{"formula": "substitutional Mg (Si site) at the (011) twin boundary of NiSi in the MnP structure", "case": "boundary loaded with 1.51 solute atoms per nm²", "xc": "DFT-r2SCAN", "remark": "the solute's site lies off the boundary plane", "d_min(Mg-Ni) [Å]": 2.44, "d_min(Mg-Si) [Å]": 2.73, "Bader charge on the magnesium solute [e]": 1.58, "grain boundary expansion relative to the clean boundary, measured along the boundary normal [Å]": 0.05}